Computed values

compound, symmetry, case, functional, remark, result
monoclinic HfO2, -, "C at the O position, 4-fold Hf-coordinated O site, mean distance 2.20 Å, total magnetic moment 0 μB for q = 0 and 1 μB for q = -1", HSE, one charge is never the lowest (negative U); a lower electronic state was found; from an extrapolated curve; such values missed their lab check, "relaxation energy (charge -1, from the geometry of charge 0) 3.47 eV"
alpha-quartz SiO2, -, "Zn at the Si position, overall spin moment 0 μB when the defect charge is 0, 1 μB when it is -1", HISS, a lower electronic state was found; such values missed their lab check, "relaxation energy (charge 0, from the geometry of charge -1) 3.27 eV; relaxation energy (charge -1, from the geometry of charge 0) 5.74 eV"
4H-SiC, P63mc, "Se on C's site, on the hexagonal site of C, net spin 0 μB at charge +2 and 1 μB at charge +1", r²SCAN, such values missed their lab check, "relaxation energy (charge +2, from the geometry of charge +1) 0.62 eV; Huang Rhys factor (charge +2, from the geometry of charge +1) 12; effective phonon energy (charge +2, along the +2/+1 configuration coordinate) 48 meV; effective phonon energy (charge +1, along the +2/+1 configuration coordinate) 39 meV; emission width at 0 K (hole capture at charge +1) 0.47 eV"
beta-Si3N4, -, "Si antisite on the N site, 3-fold Si-coordinated N site, mean distance 1.73 Å, total magnetic moment 1 μB for q = +2 and 0 μB for q = +1", DD-r²SCAN, such values missed their lab check, "relaxation energy (charge +2, from the geometry of charge +1) 0.79 eV; Huang Rhys factor (charge +2, from the geometry of charge +1) 12; effective phonon energy (charge +2, along the +2/+1 configuration coordinate) 58 meV; relaxation energy (charge +1, from the geometry of charge +2) 0.96 eV; Huang Rhys factor (charge +1, from the geometry of charge +2) 12; effective phonon energy (charge +1, along the +2/+1 configuration coordinate) 69 meV"
Si, -, "Zr interstitial defect, overall spin moment 3 μB when the defect charge is +1, 2 μB when it is 0", HISS, the spin is unsure; such values missed their lab check, "relaxation energy (charge +1, from the geometry of charge 0) 0.07 eV; Huang Rhys factor (charge +1, from the geometry of charge 0) 2.3; effective phonon energy (charge +1, along the +1/0 configuration coordinate) 29 meV; relaxation energy (charge 0, from the geometry of charge +1) 0.06 eV; Huang Rhys factor (charge 0, from the geometry of charge +1) 2.1; effective phonon energy (charge 0, along the +1/0 configuration coordinate) 29 meV"